Calculated properties

Br₄Cl₂Rb₃Tl₃ (Cm, No. 8) by PET-OMat-S (machine-learned potential) → bulk modulus 14 GPa
Mo2WPt6Ni3 (Cmmm) by MACE-MPA-0 (machine-learned potential) → bulk modulus 236 GPa
CSi₇(1 0 0) surface (C2/m, No. 12), 3.7 Å thick film by MS-B86bl → work function 4.66 eV
Ca3PbMo2O10 (Pmm2) by r2SCAN+rVV10 (remark: doubtful: two programs disagree under rev-vdW-DF2) → hole mass (harmonic mean over directions) 2.203 m_e